{"compound": "Hf3Sb", "space_group": "P63/mmc", "system": "Bi-on-Sb substitution (Bi_Sb), on 1 of 6 sublattice sites", "method": "LDA", "average DOS within approximately ±0.4 eV of the Fermi level [states/eV per atom]": 1.007}
{"compound": "In6PAs3Sb2", "space_group": "P3m1", "system": "neutral In vacancy (site 5 of 6), 36-atom cell", "method": "PBE+D3(BJ)", "remark": "doubtful: the moment doesn't fit the electron count, so bands are partly filled on this k-mesh", "net spin magnetic moment per cell [Bohr magnetons]": 0.675, "largest single-site spin moment (m_max) [Bohr magnetons]": 0.062}
{"compound": "ZnTe", "space_group": "F-43m", "system": "P-on-Te substitution (P_Te), on 1 of 16 sublattice sites", "method": "PBEsol", "substitution energy [eV]": 0.9}
{"compound": "C2As2Te", "space_group": "P-3m1", "system": "I substituting for Te, 1 in 7", "method": "PET-OMat-S (machine-learned potential)", "remark": "doubtful: it includes the strain energy of another functional's geometry", "substitution energy [eV]": 0.8}
{"compound": "Ba2CaMoO6", "space_group": "Fm-3m", "system": "(110) surface, 11.8 Å film", "method": "PBE", "calculated VBM–CBM gap [eV]": 2.1}
{"compound": "Au2O3", "space_group": "Fdd2", "lab value": "formation enthalpy = -12.98 kJ/mol (298 K)", "method": "PBE", "remark": "doubtful: it includes the strain energy of another functional's geometry", "E_f [eV atom⁻¹]": 0.0}
{"compound": "Pb4SnTe2S3", "space_group": "C2/m", "method": "MACE-MPA-0 (machine-learned potential)", "Hill shear modulus [GPa]": 20.49, "modulus of elasticity (Hill average) [GPa]": 52.67, "highest zone-center phonon frequency of the computed cell [cm-1]": 199.1, "mixing energy relative to Pb4SnTe5 and Pb4SnS5 in the C2/m structure [meV per atom]": 27.39}
{"compound": "InI", "system": "sheet", "method": "PBEsol", "calculated VBM–CBM gap [eV]": 2.1}
{"compound": "Mg4AsBr5", "space_group": "P-62m", "method": "LDA", "m_e* [m0]": 0.24}
{"compound": "GaF3", "space_group": "R-3c", "lab value": "formation enthalpy = -1163 kJ/mol (hexagonal)", "method": "MS2", "remark": "doubtful: it includes the strain energy of another functional's geometry", "E_f [eV atom⁻¹]": -2.5}
{"compound": "MnP-type PdSi", "space_group": "Pnma", "system": "(0 1 0) slab, 3.5 Å thick layer", "method": "LDA", "E_vac − E_F [eV]": 4.7}
{"compound": "InSbTe3", "space_group": "R3m", "system": "sheet, 1 layer", "method": "LDA", "remark": "doubtful", "electron affinity (EA) [eV]": 5.0}